Calculations on calcium disilicide (CaSi2) (I4/mmm, #139) with PET-MAD-S 1.6 (machine-learned potential) yield an energy relative to the R-3m (form 1) phase of 292.2 meV/atom.